- In-Ga-Zn oxide (amorphous, 1:3:6 metal atomic ratio), O atom (bonded to 1 In and 3 Zn; 3.27 Å from the defect) at an O vacancy (charge +2; the missing O was bonded to 1 Ga and 3 Zn; nearest metals Ga at 2.1 Å, Zn at 2.4 Å, Zn at 2.4 Å, Zn at 2.6 Å and Zn at 2.9 Å): LAK on r²SCAN geometries (remark: such values missed their lab check; a learned potential made the glass; includes a lasting rearrangement of the glass) oxygen-17 quadrupolar coupling C_Q 1.88 MHz
- a-In-Zn-O (cation ratio In:Zn = 1:3), O atom (bonded to 1 In and 3 Zn at 1.97 to 2.22 Å), pristine, quenched model 4: r2SCAN (remark: such values missed their lab check; a learned potential made the glass) oxygen-17 quadrupolar coupling C_Q -2.40 MHz, asymmetry parameter η of the electric field gradient tensor 0.20
- amorphous InGaZnO₄ with a low mass density of 4.75 g cm⁻³, O atom (bonded to 1 In, 1 Ga and 1 Zn; 2.27 Å from the defect) at an O vacancy holding one H (charge -1; as H on metal; the missing O was bonded to 1 In, 1 Ga and 2 Zn; nearest metals Zn at 1.7 Å, Ga at 2.0 Å, Zn at 2.3 Å, In at 2.5 Å and Zn at 3.2 Å): HSE06 on r²SCAN geometries (remark: such values missed their lab check; a learned potential made the glass; it may ionize in a larger cell; metals trap two of the electrons, and in HSE06 such forms are almost never as stable as charge +1) oxygen-17 quadrupolar coupling C_Q 5.13 MHz
- amorphous In-Ga-Zn oxide (In:Ga:Zn = 10:1:1), O atom (bonded to 4 In; 2.60 Å from the defect) at interstitial H (charge -1; as H on metal; nearest metals In at 1.8 Å, In at 1.8 Å, In at 3.2 Å, In at 3.3 Å and In at 3.5 Å): HSE06 on r²SCAN geometries (remark: such values missed their lab check; a learned potential made the glass; usually not the lowest form at this charge; includes a lasting rearrangement of the glass) oxygen-17 quadrupolar coupling C_Q 2.67 MHz
- In-Ga-Zn oxide (amorphous, 2:2:1 metal atomic ratio), O atom (bonded to 2 In, 1 Ga and 1 Zn at 1.88 to 2.23 Å), pristine, quenched model 5: LAK on r²SCAN geometries (remark: such values missed their lab check; a learned potential made the glass) oxygen-17 quadrupolar coupling C_Q 2.12 MHz
- a-In-Ga-O (cation ratio In:Ga = 1:1), O atom (bonded to 3 In and 1 Ga; to 2 In and 1 Ga without the defect; 3.84 Å from the defect) at an O vacancy (charge 0; the missing O was bonded to 1 In and 2 Ga; nearest metals Ga at 1.7 Å, Ga at 1.7 Å, In at 2.5 Å, In at 2.9 Å and Ga at 3.2 Å): r2SCAN (remark: such values missed their lab check; a learned potential made the glass) oxygen-17 quadrupolar coupling C_Q -2.21 MHz, asymmetry parameter η of the electric field gradient tensor 0.84
- In-Ga-Zn oxide (amorphous, 3:1:1 metal atomic ratio), O atom (bonded to 3 In at 2.09 to 2.10 Å), pristine, quenched model 3: r²SCAN with semicore states (remark: such values missed their lab check; a learned potential made the glass) oxygen-17 quadrupolar coupling C_Q 5.35 MHz
- In-Ga-Zn oxide (amorphous, 2:1:3 metal atomic ratio), O atom (bonded to 1 Ga and 2 Zn; 2.32 Å from the defect) at interstitial H (charge -1; as H on metal; nearest metals In at 1.7 Å, Ga at 2.6 Å, Zn at 2.7 Å, Ga at 2.8 Å and Zn at 3.1 Å): HSE06 on r²SCAN geometries (remark: such values missed their lab check; a learned potential made the glass; usually not the lowest form at this charge; includes a lasting rearrangement of the glass) oxygen-17 quadrupolar coupling C_Q 5.57 MHz